First-principles data

| formula | symmetry | system | functional | result |
|---|---|---|---|---|
| Sb4N6Se | Pnnm | at 2 GPa | PBEsol | calculated VBM–CBM gap 0.00 eV |
| Ba2PtNiO6 | Fm-3m | - | sX-LDA | magnetization M 0.40 μB/atom |
| WMoCo | Imm2 | - | r²SCAN | E_f 0.41 eV atom⁻¹ |
| ordered Ga0.6Al0.4P0.8As0.2 | R3m | - | optPBE-vdW | conduction-band effective mass 0.11 m_0 |